derived from the study of a defect (r2SCAN, against HSE06's band edges), and from the study of self-trapping (r2SCAN, with the carrier's self-interaction removed) run on Y₂O₂(O₂) (C2/m), Hᵢ finished: energy to replace an electron hole with H⁺ = -0.43 eV
derived from the study of a defect (r2SCAN, against HSE06's band edges), and from the study of self-trapping (r2SCAN, with the carrier's self-interaction removed) run on InAlO3 (P63/mmc) finished: energy to replace an electron hole with H⁺ = -0.68 eV
derived from the study of a defect (r2SCAN, against HSE06's band edges), and from the study of self-trapping (r2SCAN, with the carrier's self-interaction removed) run on In₂Si₂O₇ (C2/m) finished: energy to replace an electron hole with H⁺ = -1.26 eV
derived from the study of a defect (r2SCAN, against HSE06's band edges), and from the study of self-trapping (r2SCAN, with the carrier's self-interaction removed) run on Sr₃(BO₃)₂ (R3̄c), Hᵢ finished: energy to replace an electron hole with H⁺ = -0.54 eV
derived from the study of a defect (r2SCAN, against HSE06's band edges), and from the study of self-trapping (r2SCAN, with the carrier's self-interaction removed) run on Ga₂SnO₄ (Ama2) finished: energy to replace an electron hole with H⁺ = -0.07 eV